{"compound": "Tl2Tm2PaSe6", "space_group": "C2/m", "method": "r²SCAN+rVV10 shifted to the HSE06 gap", "long-wavelength index of refraction": 2.43, "high-frequency dielectric constant": 5.89, "index of refraction n for 589 nm light": 2.60, "long-wavelength Δn": 0.037, "Δn(589 nm)": 0.110, "direct absorption onset at α = 1 μm⁻¹ [eV]": 2.23}
{"compound": "ThMo2Si2C", "space_group": "P4/mmm", "method": "DFT-r2SCAN", "position of the reflectivity dip [nm]": 510, "dip reflectivity R_dip [%]": 44}